Calculated properties

Compound; Case; Theory; Remark; ⁷¹Ga QCC (C_Q) [MHz]; Quadrupole asymmetry parameter η
reduced-density amorphous InGaZnO₄ (ρ = 5.53 g cm⁻³); "Ga atom (neighbours O at 1.76, 1.86, 1.90 and 2.13 Å; nearest metal Zn at 2.76 Å; 2.57 Å from the defect) at an O vacancy (charge +2; the missing O was bonded to 1 In and 2 Ga; nearest metals In at 2.1 Å, Ga at 2.6 Å, Ga at 2.6 Å, In at 3.3 Å and Zn at 3.4 Å)"; HSE06 on r²SCAN geometries; "such values missed their lab check; a learned potential made the glass"; 44.1; 0.75